DFT results

When TiRhAs (titanium rhodium arsenide) (Pnma) (partner: SrTiO3(001)) is calculated with r²SCAN+rVV10, the interfacial adhesion work with SrTiO3(001) computed using r2SCAN+rVV10 is 2.02 J m-2.

When HfZr3Si8 (hafnium zirconium silicide) (Pmm2) (partner: SrTiO3(001)) is calculated with r²SCAN+rVV10, the interfacial adhesion work with SrTiO3(001) computed using r2SCAN+rVV10 is 2.58 J m-2.